crystal	symmetry	method	bulk modulus K [GPa]
NiZnPb2	P-3m1	DFT (PBEsol)	69